First-principles data

Crystal  Symmetry  Case  Method  Result
orthorhombic BaAg₅Ga₂  #71  (0 1 0) surface, film thickness 11.3 Å  DFT-r2SCAN  average distance from each atom to its closest neighbor 2.717 Å; slab thickness between the outermost nuclei 9.947 Å; shortest interatomic distance d_min 2.552 Å
tetragonal Mg₂Sn₅  #127  (1 0 1) surface, film thickness 7.7 Å  DFT-r2SCAN  average distance from each atom to its closest neighbor 2.980 Å; slab thickness between the outermost nuclei 7.327 Å; shortest interatomic distance d_min 2.862 Å
TiCr3Te8  R-3m  sheet, 1 layer  r2SCAN+rVV10  average distance from each atom to its closest neighbor 2.718 Å; geometric thickness (center to center of the outermost atoms) 3.427 Å; unit-cell edge length a 7.379 Å
monoclinic BaPdO₃  #12  (1 0 0) surface, film thickness 19.5 Å  DFT-HSE06  average distance from each atom to its closest neighbor 2.131 Å; slab thickness between the outermost nuclei 17.82 Å; shortest interatomic distance d_min 1.980 Å
orthorhombic AgHgSI  #19  (0 1 0) surface, film thickness 7.6 Å  DFT-HSE06  average distance from each atom to its closest neighbor 2.509 Å; slab thickness between the outermost nuclei 6.088 Å; shortest interatomic distance d_min 2.343 Å
orthorhombic ScPtGe  #62  (0 0 1) surface, film thickness 7.4 Å  DFT-r2SCAN  average distance from each atom to its closest neighbor 2.556 Å; slab thickness between the outermost nuclei 6.021 Å; shortest interatomic distance d_min 2.444 Å
tetragonal Ta₂Sn  #139  (0 0 1) surface, film thickness 9.0 Å  DFT-r2SCAN  average distance from each atom to its closest neighbor 2.789 Å; slab thickness between the outermost nuclei 7.133 Å; shortest interatomic distance d_min 2.767 Å
tetragonal InAs  #136  (0 0 1) surface, film thickness 4.3 Å  DFT-HSE06  average distance from each atom to its closest neighbor 2.542 Å; slab thickness between the outermost nuclei 2.713 Å; shortest interatomic distance d_min 2.542 Å
Ba4BiI5  Immm  (100) surface, 10.3 Å film  DFT-r2SCAN  average distance from each atom to its closest neighbor 3.405 Å; slab thickness between the outermost nuclei 8.210 Å; shortest interatomic distance d_min 3.292 Å
tetragonal Ca₃Ag₂Zn  #123  (1 1 0) surface, film thickness 10.2 Å  DFT-r2SCAN  average distance from each atom to its closest neighbor 3.041 Å; slab thickness between the outermost nuclei 8.022 Å; shortest interatomic distance d_min 3.017 Å
InGaPAs  Pmm2  (010) surface, 6.1 Å film  DFT-HSE06  average distance from each atom to its closest neighbor 2.477 Å; slab thickness between the outermost nuclei 4.570 Å; shortest interatomic distance d_min 2.370 Å
monoclinic La₃Rh₄Ga₂  #12  (0 1 0) surface, film thickness 8.4 Å  DFT-r2SCAN  average distance from each atom to its closest neighbor 2.544 Å; slab thickness between the outermost nuclei 6.657 Å; shortest interatomic distance d_min 2.403 Å
Ir2Si  Pnma  (100) surface, 10.5 Å film  DFT-r2SCAN  average distance from each atom to its closest neighbor 2.405 Å; slab thickness between the outermost nuclei 9.463 Å; shortest interatomic distance d_min 2.306 Å
Sn3GeO8  Immm  (001) surface, 10.0 Å film  DFT-HSE06  average distance from each atom to its closest neighbor 1.956 Å; slab thickness between the outermost nuclei 9.125 Å; shortest interatomic distance d_min 1.791 Å
Hf2Co3Al  P63/mmc  (10-10) surface, 4.3 Å film  DFT-PBEsol  average distance from each atom to its closest neighbor 2.426 Å; slab thickness between the outermost nuclei 3.063 Å; shortest interatomic distance d_min 2.250 Å
rhombohedral BaPdZnAl  #160  (11-20) surface, film thickness 10.9 Å  DFT-r2SCAN  average distance from each atom to its closest neighbor 2.710 Å; slab thickness between the outermost nuclei 9.947 Å; shortest interatomic distance d_min 2.449 Å
orthorhombic FrLi₂As  #59  (0 1 0) surface, film thickness 14.1 Å  DFT-HSE06  average distance from each atom to its closest neighbor 2.801 Å; slab thickness between the outermost nuclei 12.89 Å; shortest interatomic distance d_min 2.511 Å
tetragonal Ru₂CuAl₃  #129  (1 0 0) surface, film thickness 6.3 Å  DFT-r2SCAN  average distance from each atom to its closest neighbor 2.521 Å; slab thickness between the outermost nuclei 4.343 Å; shortest interatomic distance d_min 2.447 Å
orthorhombic Cd₂ZnSeTe₂  #36  (1 0 0) surface, film thickness 19.8 Å  DFT-HSE06  average distance from each atom to its closest neighbor 2.614 Å; slab thickness between the outermost nuclei 18.01 Å; shortest interatomic distance d_min 2.482 Å
La2SnI2  P-3m1  sheet, 2 layers  HSE06+D3  average distance from each atom to its closest neighbor 3.255 Å; geometric thickness (center to center of the outermost atoms) 18.57 Å; mean interlayer distance 11.07 Å
hexagonal Ru₅Ni₃  #187  (11-20) surface, film thickness 5.3 Å  DFT-r2SCAN  average distance from each atom to its closest neighbor 2.441 Å; slab thickness between the outermost nuclei 3.839 Å; shortest interatomic distance d_min 2.387 Å
monoclinic Y₃Au₂Ge₄  #12  (0 1 0) surface, film thickness 8.7 Å  DFT-r2SCAN  average distance from each atom to its closest neighbor 2.634 Å; slab thickness between the outermost nuclei 6.803 Å; shortest interatomic distance d_min 2.433 Å
rhombohedral CsLuTe₂  #166  (11-20) surface, film thickness 4.4 Å  DFT-HSE06  average distance from each atom to its closest neighbor 3.169 Å; slab thickness between the outermost nuclei 2.965 Å; shortest interatomic distance d_min 2.913 Å
TiPt  P4/mmm  (110) surface, 5.9 Å film  DFT-r2SCAN  average distance from each atom to its closest neighbor 2.742 Å; slab thickness between the outermost nuclei 4.166 Å; shortest interatomic distance d_min 2.715 Å
MgIn2Se4  I-42m  (101) surface, 5.2 Å film  DFT-HSE06  average distance from each atom to its closest neighbor 2.583 Å; slab thickness between the outermost nuclei 3.669 Å; shortest interatomic distance d_min 2.559 Å
tetragonal Ti₅S₄  #87  (1 1 0) surface, film thickness 19.7 Å  DFT-r2SCAN  average distance from each atom to its closest neighbor 2.463 Å; slab thickness between the outermost nuclei 17.54 Å; shortest interatomic distance d_min 2.438 Å
tetragonal Ta₅W₃  #123  (1 1 0) surface, film thickness 4.6 Å  DFT-r2SCAN  average distance from each atom to its closest neighbor 2.620 Å; slab thickness between the outermost nuclei 2.155 Å; shortest interatomic distance d_min 2.613 Å
ScAg₈Zn₂  -  (110) film, about 8 Å thick, orientation given in the ordered crystal's axes, with copper in place of the outermost silver  DFT-PBEsol  average distance from each atom to its closest neighbor 2.662 Å; geometric thickness (center to center of the outermost atoms) 6.672 Å; separation between a replacement atom and the closest atom in the rest of the thin film 2.510 Å
monoclinic NbIr  #11  (0 0 1) surface, film thickness 4.9 Å  DFT-PBEsol  average distance from each atom to its closest neighbor 2.655 Å; slab thickness between the outermost nuclei 2.615 Å; shortest interatomic distance d_min 2.655 Å
orthorhombic SrLaAuSTe₂  #63  (0 1 0) surface, film thickness 14.4 Å  DFT-HSE06  average distance from each atom to its closest neighbor 2.779 Å; slab thickness between the outermost nuclei 12.59 Å; shortest interatomic distance d_min 2.679 Å
tetragonal CaNi₄Si₂  #136  (0 0 1) surface, film thickness 7.2 Å  DFT-r2SCAN  average distance from each atom to its closest neighbor 2.352 Å; slab thickness between the outermost nuclei 6.094 Å; shortest interatomic distance d_min 2.229 Å
monoclinic TiMo₈  #12  (1 0 0) surface, film thickness 18.0 Å  DFT-r2SCAN  average distance from each atom to its closest neighbor 2.641 Å; slab thickness between the outermost nuclei 17.00 Å; shortest interatomic distance d_min 2.487 Å